ScTe10V (Amm2) by DFT (LDA) -> density of states N(E) averaged over approximately E_F ± 0.4 eV 0.386 states/eV per atom, spin polarisation in the vicinity of the Fermi level 26.73 %, highest spin moment of any atom 0.885 μB